r2SCANh predicts that monoclinic ScGeTe<sub>3</sub> in P2<sub>1</sub>/m, no. 11 has a formation enthalpy of -0.69 eV/atom.